Simulation summary

Calculations on As substituting for Si at the Σ11 (113)[1-10] symmetric tilt grain boundary in fluorite CoSi2 (one solute atom per 0.94 nm²) with RPBE (remark: not checked against measurements) yield a min E_seg vs. substitutional solute in bulk CoSi₂ (E_seg < 0: segregation favored) of -0.21 eV.

With RPBE, we obtain for Al substituting for Co at the coincidence interface of Si-terminated CoSi2(111) with β-Si3N4(0001) (one solute atom per 0.49 nm², matched at 4:1 surface cells, rotated by 0°, Si3N4 strained by -1.2% and -1.2%) (remark: not checked against measurements; an idealized interface, with no sites tried inside the Si3N4) a min E_seg vs. substitutional solute in bulk CoSi₂ (E_seg < 0: segregation favored) of -1.06 eV.

With RPBE, we obtain for B replacing Si at the coincidence-lattice interface between Si-terminated CoSi₂(111) and N-terminated TaN(0001) in the WC structure (0.86 nm² of interface per solute atom, surface cell ratio 7:12, relative rotation 10.9°, residual TaN strain -2.2% / -2.2%) (remark: not checked against measurements; an idealized interface, with no sites tried inside the TaN; a lower structure may exist; the clean interface may be only metastable; the solute relaxes over 1 Å off that site) a min E_seg vs. substitutional solute in bulk CoSi₂ (E_seg < 0: segregation favored) of -0.97 eV.